DFT results

Calculations on Sn (Ia-3) with GGA-PBEsol yield a bulk elastic modulus of 42 GPa. Experiment gives Sn (β, I41/amd) a bulk modulus of 58.2 GPa (293 K).
Calculations on LiZr2N3 (P3112) with r²SCAN yield a calculated energy band gap of 1.02 eV.
With r²SCAN, we obtain for Cu2Ti2GeSi (Pmn21, no. 31) a shear modulus G of 74 GPa and an elastic modulus of 192 GPa.
With r²SCAN, we obtain for the (10-12) surface of W2Cr3Ga (P-3m1) a vacuum work function of 3.86 eV.
Calculations on ordered MgTe0.25Se0.75 (R3m, no. 160) with the study of doping limits (r2SCAN+rVV10, against HSE06's band edges) yield an n-type doping limit below the CBM of -0.62 eV, a p-type pinning energy relative to the VBM of -0.07 eV and a lower of the n-type and p-type doping limits of -0.62 eV.
Calculations on Ga2PtK (P21/c, no. 14) with r2SCAN+rVV10 yield a bulk elastic modulus of 43 GPa.
With r2SCAN+rVV10, we obtain for Mg2CuLiRb2Te3Se (P1, no. 1) a bulk elastic modulus of 25 GPa.
Calculations on Mo4Ti3Zr3Te3Se7S10 (P3, no. 143) with r2SCAN+rVV10 yield an enthalpy of formation of -1.19 eV atom⁻¹.
Calculations on ThCdBaTe4 (Ama2, no. 40) with r2SCAN+rVV10 yield an enthalpy of formation of -1.22 eV atom⁻¹.
Calculations on the (0001) surface plane of Nb13Hg3N12 (P-6m2, no. 187) with RPBE yield an adsorption energy of atomic oxygen at the GGA-RPBE level of 2.32 eV.
Calculations on lithium orthomolybdate (I-42d, no. 122) with r2SCAN+U yield a magnetic moment per atom of 0.00 μB per atom.
With r²SCAN, we obtain for Ga3Cu2Zr2 (Cmcm, no. 63) a shear modulus G of 77 GPa and an elastic modulus of 192 GPa.